Task: estimate the DFT-PBE result for the (001) surface of face-centered cubic technetium (15.5 Å thick film).
Answer: near-Fermi-level density of states (DOS, window half-width ≈ 0.2 eV) 1.161 states/eV per atom

Task: estimate the DFT-PBEsol result for a (100) film of WMoSi4 (about 8 Å thick ({001} on the underlying tetragonal axes)).
Answer: near-Fermi-level density of states (DOS, window half-width ≈ 0.2 eV) 0.556 states/eV per atom

Task: estimate the DFT-PBEsol result for the (101̄0) surface of rhombohedral Sc₂CO (R3̄m) (4.6 Å thick film).
Answer: near-Fermi-level density of states (DOS, window half-width ≈ 0.2 eV) 0.461 states/eV per atom

Task: estimate the DFT (LDA) result for the (100) surface of orthorhombic NiGe (Pnma) (8.0 Å film).
Answer: near-Fermi-level density of states (DOS, window half-width ≈ 0.2 eV) 0.575 states/eV per atom